Simulation summary

formula & case & theory & remark & result \\
\hline
amorphous SiO2 with 4.1 OH per nm² & reaction O-[C4H12NSi]* + HfCp(OMe)3 → O-Hf(C5H5)(OMe)2* + [C4H12NSi]OMe (HfCp(OMe)3 = (cyclopentadienyl)trimethoxohafnium) at a full inhibitor layer of bis(dimethylamino)dimethylsilane (bound by SiMe2(NMe2)2 + H* → SiC4H12N* + C2H7N; 2.1 per nm²), 1.45 nm² cell & r2SCAN+rVV10 & not checked against measurements; an unconfirmed saddle; one patch of a glass that a learned potential made; the slab has a lower form & ΔE$_{TS}$ (vs. separated reactants) 0.83 eV; activation barrier relative to the adsorbed state 1.59 eV \\
NH$_2$/NH-terminated amorphous Si$_3$N$_4$ (4.3 NH$_2$/nm², 4.3 NH/nm²) & reaction N-H* + MoCl5 → N-MoCl4* + HCl at a full inhibitor layer of octylphosphonic acid (bound by OctPO3H2 + NH2* → PC8H18O3* + NH3; 4.3 per nm²), 1.16 nm² periodic slab model & r2SCAN+rVV10 & not checked against measurements; from a constrained structure, not a true saddle; its edge-sharing tetrahedra may be unusually reactive; one patch of a glass that a learned potential made; other bonds change too; the slab has a lower form & ΔE$_{TS}$ (vs. separated reactants) 4.09 eV; activation barrier relative to the adsorbed state 4.63 eV; shift of the transition-state energy by the inhibitor, inhibited less uninhibited surface, each at its best site 5.08 eV \\